Simulation summary

When an O atom (bonded to 2 In and 1 Ga; 3.73 Å from the defect) at interstitial H (charge +1; as a hydroxyl; nearest metals In at 2.6 Å, In at 2.7 Å, Zn at 2.8 Å, Zn at 3.0 Å and In at 3.1 Å) in a-InGaZnO4 (low density, 5.53 g/cc) is calculated with r²SCAN (remark: such values missed their lab check; a learned potential made the glass), the ¹⁷O quadrupolar coupling constant C_Q is 5.37 MHz and the quadrupolar asymmetry is 0.43.